First-principles data

formula & case & theory & remark & result \\
\hline
amorphous InGaZnO$_{4}$ surface with OH at an areal density of 6.9 nm⁻² & Cl atom (in Cl5Si2; bonded to Si; one of 5 alike) of the adsorbed product of the step O-H* + Si2Cl6 → O-Si(SiCl3)Cl2* + HCl (SiCl3 = trichlorosilyl), coverage = 0.86/nm2 & HSE06 ΔSCF on r2SCAN+rVV10 geometries & not checked against measurements; one small patch, and a learned potential made the glass; the surface is metastable, as it has a lower form; the product may have lower forms & E$_{B}$(Cl 2p3/2) − E$_{B}$(Cl 2p3/2, Cl bonded to Si in Si$_{2}$Cl$_{6}$ gas) -1.31 eV \\
clean (110) surface of molybdenum & Cl atom (bonded to 3 Mo of the surface; one of 2 alike) of reacted BCl3 (split into BCl (on Mo) and 2 × Cl (on Mo)), coverage = 0.89/nm2 & r2SCAN ΔSCF on r2SCAN+rVV10 geometries & not checked against measurements; other products may be lower & Cl 2p3/2 binding energy shift relative to Cl bonded to B in gas-phase BCl$_{3}$ (work function of the adsorbate-free surface added) -2.88 eV; initial-state Cl 2p3/2 chemical shift referenced to B-bonded Cl in the free BCl$_{3}$ molecule, after adding the surface's pre-adsorption work function 0.54 eV; final-state contribution to the Cl 2p3/2 core-level shift relative to Cl bonded to B in gas-phase BCl$_{3}$, with the work function of the adsorbate-free surface added -3.42 eV \\
pristine α-Al$_{2}$O$_{3}$(0001) & Cl atom (bonded to Al of the surface; Cl-surface Al 2.13 Å) of reacted SiH2Cl2 (split into SiH2 (on O) and 2 × Cl (on Al)), coverage = 0.73/nm2 & r2SCAN ΔSCF on r2SCAN+rVV10 geometries & not checked against measurements; other products may be lower & E$_{B}$(Cl 2p3/2) − E$_{B}$(Cl 2p3/2, Cl bonded to Si in SiH$_{2}$Cl$_{2}$ gas) -3.63 eV; Cl 2p3/2 CLS in the initial-state approximation, relative to Cl bonded to Si in isolated SiH$_{2}$Cl$_{2}$ molecules -2.67 eV; final-state contribution to the Cl 2p3/2 core-level shift relative to Cl bonded to Si in gas-phase SiH$_{2}$Cl$_{2}$ -0.96 eV \\
clean (111) surface of iridium & Cl atom (in Cl3Hf; bonded to Hf, and to Ir of the surface) of the adsorbed product of the step HfCl4 → HfCl3* + Cl*, coverage = 0.98/nm2 & RPBE ΔSCF on r2SCAN+rVV10 geometries & not checked against measurements; the product may have lower forms & Cl 2p3/2 binding energy shift relative to Cl bonded to Hf in gas-phase HfCl$_{4}$ (work function of the adsorbate-free surface added) -1.94 eV \\
clean (0001) surface of ruthenium & Cl atom (bonded to 3 Ru of the surface; one of 2 alike) of reacted WCl5 (split into Cl3W (on Ru) and 2 × Cl (on Ru)), coverage = 0.99/nm2 & RPBE ΔSCF on r2SCAN+rVV10 geometries & not checked against measurements; other products may be lower & Cl 2p3/2 binding energy shift relative to Cl bonded to H in gas-phase HCl (work function of the adsorbate-free surface added) -3.67 eV \\
amorphous SiO$_{2}$ surface with OH at an areal density of 4.1 nm⁻² & Cl atom (in Cl2Ta; bonded to Ta) of the adsorbed product of the step O-H* + (O)2TaCl3* → (O)3TaCl2* + HCl (earlier: TaCl5 binds at O-H and loses Cl as HCl, then the grafted group loses Cl as HCl to another O-H), coverage = 0.69/nm2 & HSE06 ΔSCF on r2SCAN+rVV10 geometries & not checked against measurements; one small patch, and a learned potential made the glass; the surface is metastable, as it has a lower form; the product may have lower forms & Cl 2p3/2 binding energy shift relative to the average over inequivalent Cl atoms bonded to Ta in gas-phase TaCl$_{5}$ -0.17 eV \\
OH/H-terminated Si(100)-(2×1) (one of each per dimer, all OH on the same side of the dimer row) & Cl atom (bonded to Al; accepting an H bond from O) of intact adsorbed AlMe2Cl, coverage = 0.85/nm2 & r2SCAN ΔSCF on r2SCAN+rVV10 geometries & not checked against measurements & core-level Cl 2p3/2 binding-energy shift (relative to Cl bonded to Al in gaseous AlMe2Cl) -2.19 eV; initial-state part of the Cl 2p3/2 shift (relative to Cl bonded to Al in gaseous AlMe2Cl) -0.55 eV; final-state (screening) part of the Cl 2p3/2 shift (relative to Cl bonded to Al in gaseous AlMe2Cl) -1.64 eV \\
HfO$_{2}$ (amorphous, 6.7 surface F per nm²) & Cl atom (in ClMoO2; bonded to Mo) of reacted MoO2Cl2 (split into ClMoO2 (on Hf and O) and Cl (on Hf)), coverage = 0.84/nm2 & PBEsol ΔSCF on r2SCAN+rVV10 geometries & not checked against measurements; one small patch, and a learned potential made the glass; the surface is metastable, as it has a lower form; other products may be lower & E$_{B}$(Cl 2p3/2) − E$_{B}$(Cl 2p3/2, Cl bonded to Mo in MoO$_{2}$Cl$_{2}$ gas) -1.23 eV \\
bare NiSi (010) substrate (Pnma axes, b < a, c) & Cl atom (in Cl3OW; bonded to W) of reacted WOCl4 (split into Cl3OW (on Ni and Si) and Cl (on Si)), coverage = 0.89/nm2 & r2SCAN ΔSCF on r2SCAN+rVV10 geometries & not checked against measurements; the thin slab distorts; the surface is metastable, as it has a lower form; other products may be lower & Cl 2p3/2 binding energy shift relative to Cl bonded to W in gas-phase WOCl$_{4}$ (work function of the adsorbate-free surface added) -2.84 eV; initial-state Cl 2p3/2 chemical shift referenced to W-bonded Cl in the free WOCl$_{4}$ molecule, after adding the surface's pre-adsorption work function -0.54 eV; final-state contribution to the Cl 2p3/2 core-level shift relative to Cl bonded to W in gas-phase WOCl$_{4}$, with the work function of the adsorbate-free surface added -2.30 eV \\